## RuO(tmm) adsorbed on Ru(10-15), tmm: trimethylenemethane
RPBE//rev-vdW-DF2 results
remark: the same calculation in rev-vdW-DF2 missed its lab check
formation energy referenced to solid Ru and gas-phase CH4, H2O and H2: 3.51 eV

## adsorbed SiHF2 on the Mo–Si-terminated t-MoSi2(110) surface (t = tetragonal)
rev-vdW-DF2 results
remark: this method missed its lab check
ΔE_form with HF, SiH4 and H2 gases as the energy reference: -3.47 eV

## SiCl3 adsorbed on the Co/Si-terminated CoSi2(110) surface
optB88-vdW//rev-vdW-DF2 results
remark: the same calculation in rev-vdW-DF2 missed its lab check
ΔE_form with HCl, SiH4 and H2 gases as the energy reference: -3.54 eV

## F on O's site in amorphous In-Ga-Zn oxide (In:Ga:Zn = 1:3:2), at an O site originally bonded to Ga at 1.84 Å, Zn at 1.88 Å, In at 2.22 Å, Fermi level at the conduction band minimum, against ½F2 and ½O2
DD-PBE0 results
remark: a learned potential made the glass; not checked against measurements; one site in one model
formation energy at charge +1: 0.01 eV
formation energy at charge -1: 0.04 eV

## F on O's site in amorphous In-Ga oxide (In:Ga = 1:1), at an O site originally bonded to Ga at 1.88 Å, Ga at 1.93 Å, In at 2.17 Å, Fermi level at the conduction band minimum, against ½F2 and ½O2
HISS results
remark: a learned potential made the glass; not checked against measurements; one site in one model; includes a lasting rearrangement of the glass
formation energy at charge +1: -0.87 eV
formation energy at charge -1: 0.80 eV

## Ti(CH3CH(CH3)O)(CH3C(CH3)O) adsorbed on Si/Ti-terminated Ti5Si3(0001)
optB88-vdW//rev-vdW-DF2 results
remark: the same calculation in rev-vdW-DF2 missed its lab check; its magnetic state may differ from rev-vdW-DF2's; the program warned about an electronic state
formation energy referenced to solid Ti and gas-phase CH4, H2O and H2: -0.37 eV

## CHCHC/Ni(111) adsorption system
rev-vdW-DF2 results
remark: this method missed its lab check
E_f (vs. CH4(g), H2(g)): 3.59 eV

## atomic Si adsorbed on Si-terminated Mo5Si3(110)
optB88-vdW//rev-vdW-DF2 results
remark: the same calculation in rev-vdW-DF2 missed its lab check
E_f (vs. SiH4(g), H2(g)): 0.14 eV

## Ru(CO) on CsCl-structured RuSi(110), mixed Ru/Si termination
optB88-vdW//rev-vdW-DF2 results
remark: the same calculation in rev-vdW-DF2 missed its lab check
formation energy referenced to solid Ru and gas-phase CH4, H2O and H2: 2.42 eV

## interstitial H2 molecule in a-GaZnO with Ga:Zn = 2:1, avg. of sites next to voids, EC − EF = 0, ref. H2(g)
DD-PBE0 results
remark: a learned potential made the glass; not checked against measurements
formation energy of intact H2 in charge state 0: 0.12 eV

## Cl on O's site in amorphous InGaZnO4 of low density (5.53 g/cm³), at an O site originally bonded to In at 2.14 Å, In at 2.18 Å, In at 2.25 Å, In at 2.26 Å, Fermi level at the conduction band minimum, against ½Cl2 and ½O2
DFT-r2SCAN results
remark: a learned potential made the glass; not checked against measurements; one site in one model; the ion has left its site, so it's more like an interstitial near a neutral vacancy; in a larger cell the conduction band may take its electrons
formation energy at charge -1: 1.73 eV

## adsorbed Ti(CH3NCH2) on the silicon-terminated (210) surface of TiSi (indexed with b < c < a)
rev-vdW-DF2 results
remark: this method missed its lab check
formation energy referenced to solid Ti and gas-phase CH4, NH3 and H2: 1.73 eV

## cyclo[CH(SiH2)CHCHCHCH] adsorbed on Si-terminated C49-TiSi2(021) (axes a < c < b)
r2SCAN+rVV10//rev-vdW-DF2 results
remark: the same calculation in rev-vdW-DF2 missed its lab check
ΔE_form with SiH4, CH4 and H2 gases as the energy reference: 5.21 eV

## F_i in a-In-Ga-Zn-O (In:Ga:Zn = 3:1:1), at a site where it rests at charge -1 as a fluoride ion, with F bonded to Ga at 1.95 Å, Zn at 2.12 Å, In at 2.25 Å, Fermi level at the conduction band minimum, against ½F2
DD-PBE0 results
remark: a learned potential made the glass; not checked against measurements; one site in one model; includes a lasting rearrangement of the glass
formation energy at charge -1: -3.26 eV

## Rh(CH3C(O)CHC(CH2)O)(CO)2 adsorbed on the Rh(111) surface
RPBE//rev-vdW-DF2 results
remark: the same calculation in rev-vdW-DF2 missed its lab check
formation energy referenced to solid Rh and gas-phase CH4, H2O and H2: 9.79 eV

## adsorbed SiH2F on the Si-terminated (011) surface of MnP-type RhSi (axis convention b < a < c)
r2SCAN+rVV10//rev-vdW-DF2 results
remark: the same calculation in rev-vdW-DF2 missed its lab check; some starts fell apart, so it may be short-lived
ΔE_form with HF, SiH4 and H2 gases as the energy reference: -2.52 eV